DFT results

Within a dielectric-dependent hybrid + spin-orbit coupling, the junction between β-(Al0.75Ga0.25)2O3 and β-AlGaO3, strained to β-Al0.75Ga1.25O3 (010) (remark: this method failed a lab check: barrier for holes) is found to have an Ev(β-(Al0.75Ga0.25)2O3) - Ev(β-AlGaO3) of -0.121 eV.
sulfur substitution for arsenic at the TiN(001)/In0.5Ga0.5As(001) interface (incorporated dose: 0.72x10^14 at/cm2) was studied in DFT (r2SCAN) (remark: the Fermi level reaches a band edge; an idealized interface; this method failed its lab check on Si and Ge), where its Schottky barrier height change for electrons relative to the clean interface equals 0.15 eV.
the crystalline Mo3Ru–HfO2 interface, interfacial oxygen 4.5 nm⁻² was studied in DFT (r2SCAN) (remark: a learned potential made the glass; this method failed its lab check), where its Φm,eff equals 4.551 eV.
the rhombohedral ZnTiO3(0001)/trigonal CaCd2As2(0001) interface was studied in r²SCAN+rVV10 with HSE06 band edges, where its Ev(ZnTiO3) - Ev(CaCd2As2) equals -2.98 eV and its Ec(ZnTiO3) - Ec(CaCd2As2) equals 0.88 eV.
the crystalline CrPt–HfO2 interface was studied in DFT (r2SCAN) (remark: a learned potential made the glass), where its Φm of the separated electrode equals 4.880 eV and its unrelaxed W_sep equals 2.486 J/m^2.
the MnRu–Al2O3 interface was studied in DFT (r2SCAN) (remark: a learned potential made the glass; this method failed a lab check: effective work function on HfO₂), where its Φm,eff equals 4.289 eV.
the rhombohedral RbSmS2(10-14)/orthorhombic BaZnOS(010) interface was studied in r²SCAN+rVV10 with HSE06 band edges (remark: 4f levels left out), where its Ev(RbSmS2) - Ev(BaZnOS) equals 0.41 eV and its Ec(RbSmS2) - Ec(BaZnOS) equals 0.12 eV.
Within DFT (r2SCAN), a Cr3Ga/Si(110) stack is found to have an interface energy per unit area of 1.05 J/m^2.
Within r²SCAN+rVV10 with HSE06 band edges, a film of Ir(111) on LiF(001) (rock salt structure) is found to have a Schottky barrier height for electrons of 7.44 eV.
tetragonal Zn3P2(100) with an AlB2-type ThNi2(10-10) overlayer was studied in r²SCAN+rVV10, where its shortest nearest-neighbor distance across the interface equals 2.13 Å and its interfacial dipole shift equals -0.34 eV.
Within r²SCAN with HSE06 band edges, Zr2Ga on BAs(001) (remark: this method failed its lab check) is found to have a Schottky barrier height for electrons of 1.30 eV and a Schottky barrier height for holes of 0.46 eV.
the junction between Ge and SiGe (Ge fraction 0.75), strained to Si (001) was studied in HSE06 + spin-orbit coupling, where its Ec(Si0.25Ge0.75) - Ec(Ge) equals -0.117 eV, its Ev(Ge) - Ev(Si0.25Ge0.75) equals 0.270 eV, its calculated Eg(Ge) equals 0.455 eV and its calculated Eg(Si0.25Ge0.75) equals 0.608 eV.